Calculated properties

Formula, Symmetry, System, Functional, Remark, Result
Sn4Cu11Ni, "Pmm2, No. 25", "neutral Sn on the Cu site (SnCu) (site 1 of 6), 32-atom cell, from the pure elements", r2SCAN, doubtful, E_form 1.60 eV
Sr2OTe, "Cmcm, No. 63", "(110)-oriented surface, 8.1 Å film", MS-B86bl, -, calculated direct band gap 2.555 eV
Cu2Y2Mg, "P4/mbm, No. 127", "(100)-oriented surface, 3.8 Å film", LDA, -, work function 2.65 eV
IrInO4, P2/c, "(001) surface, 10.6 Å film", HSE06, doubtful, calculated band gap Eg 0.45 eV
Y2CrFe, R3m, "Mn substituting for Cr, 1 in 7", LDA, -, DOS near EF (about ±0.4 eV) 1.165 states/eV per atom
GaAl3S4Se2, "Cm, No. 8", -, HSE06, doubtful: it includes the strain energy of another functional's geometry, mixing enthalpy with respect to I41md Ga2S2Se and I41md Al2S2Se 0.931 meV per atom
Cu2Ni3Co, "P3m1, No. 156", "(11-20)-oriented surface, 6.2 Å film", r2SCAN, -, DOS near EF (about ±0.2 eV) 0.805 states/eV per atom; spin polarization P close to the Fermi level -61.08 %; largest local magnetic moment (spin contribution) 2.120 Bohr magnetons
trirutile nickel tantalate, -, "Re-for-Ni substitution (ReNi), 1 in 4", r2SCAN, -, "a 4.782 Å; c lattice constant 8.976 Å; doped-site bond distance d_avg, averaged over the 6 nearest neighbours 2.070 Å; relative change in volume per atom 1.097 %"